Computed values

Formula & Symmetry & Theory & Result \\
\hline
Co$_6$ScTi$_5$ & Immm & DFT (r2SCAN) & V$_{zz}$ at the Sc nucleus -0.15 ×10²¹ V/m²; EFG asymmetry parameter η at the Sc site 0.97; magnitude of e²qQ/h at the Sc site 0.774 MHz; position of the highest-frequency peak in the scandium NQR spectrum 0.149 MHz \\
CuS$_4$SbSn & Imma & DFT (r2SCAN) & V$_{zz}$ at the Sb nucleus -2.91 ×10²¹ V/m²; EFG asymmetry parameter η at the Sb site 0.31; magnitude of e²qQ/h at the Sb site 38.3 MHz; position of the highest-frequency peak in the antimony NQR spectrum 11.3 MHz \\
GeNi$_2$ & P2$_1$/m & DFT (r2SCAN) & V$_{zz}$ at the Ge nucleus -6.19 ×10²¹ V/m²; EFG asymmetry parameter η at the Ge site 0.12; magnitude of e²qQ/h at the Ge site 29.4 MHz; position of the highest-frequency peak in the germanium NQR spectrum 4.89 MHz \\
BiPdSe & P3m1 & DFT (r2SCAN) & V$_{zz}$ at the Bi nucleus 33.4 ×10²¹ V/m²; EFG asymmetry parameter η at the Bi site 0.00; magnitude of e²qQ/h at the Bi site 341 MHz; position of the highest-frequency peak in the bismuth NQR spectrum 56.8 MHz; V$_{zz}$ at the Se nucleus 7.27 ×10²¹ V/m²; EFG asymmetry parameter η at the Se site 0.00 \\